DFT results

compound; symmetry; case; method; remark; result
Mg4 Pb1 Se1 Te4; #139; at 4 GPa; PET-OMAD-S (machine-learned potential); -; mean atomic volume 24.4 A^3/atom
K1 P1 Zn1; #194; -; PET-OMat-S+D3(BJ) (machine-learned potential); -; formation energy -0.45 eV/atom
Ca2 S3 Sr1; #164; -; DFT (LDA); without LO-TO splitting; maximum zone-center phonon frequency (no LO-TO splitting) 316 cm⁻¹
BaCaAg2Sn2; C2; -; BLYP; -; N(E) within ~0.4 eV of EF 0.336 states/eV per atom
Cl3 Cs2 Tl1; #71; (001) in-plane biaxial strain of -1.5%; DFT (PBEsol); without LO-TO splitting; maximum zone-center phonon frequency (no LO-TO splitting) 139 cm⁻¹
ScPtF6; P-1; -; DFT (r2SCAN); doubtful; cell parameter along the b axis 5.152 Å
MgMn2Au3; P4/mmm; -; DFT (r2SCAN); not the ground state; "theoretical density 11.89 g/cm³; average nearest-neighbour interatomic distance 2.789 Å; cell length a 3.209 Å; lattice constant c 9.829 Å; mean bond length between the Mn site and its 12 nearest neighbours 2.924 Å"
Ti4MgCd; Cmmm; -; hybrid DFT (HSE06); -; mean atomic volume 18.3 A^3/atom
LaZn2HgSi; I4mm; -; hybrid DFT (HSE06); -; formation energy -0.47 eV/atom
CaScCu2Al2; P-3m1; -; DFT (PBEsol); -; electrical resistivity at 300 K 18.6 μΩ-cm
Al1 P1 Si1; #160; -; DFT (r2SCAN); without LO-TO splitting; maximum zone-center phonon frequency (no LO-TO splitting) 500 cm⁻¹
H2 S1 Se1 Y2; #164; -; GW (G0W0 from HSE06); -; calculated direct gap Eg,dir 3.362 eV
HfNCl (hafnium nitride chloride); #59; -; r²SCAN+rVV10; -; mean atomic volume 19.0 A^3/atom
HfMoGe; Pnma; +1% biaxial strain in the (010) plane, other dimensions held; DFT (r2SCAN); -; "average nearest-neighbour interatomic distance 2.639 Å; shortest bond length from Mo to its first coordination sphere 2.572 Å; longest Mo bond length in the first coordination shell 2.765 Å"
TaPO5; P4/nmm; on the lattice of TaSbO5; DFT (PBEsol); -; "frequency of the lowest Γ-point optical mode (negative values denote imaginary frequencies) 78.80 cm⁻¹; mean electronic dielectric constant ε∞ 4.402; n∞ (orientational average) 2.098; double refraction (ne − no) 0.070"
Ba1 Cd1 F6 Sr1; #44; -; hybrid DFT (HSE06); -; mean atomic volume 16.4 A^3/atom